DFT results

| crystal | functional | magnetic moment per atom [μB/atom] |
|---|---|---|
| maricite-type AgMnVO4 | r²SCAN+U | 0.00 |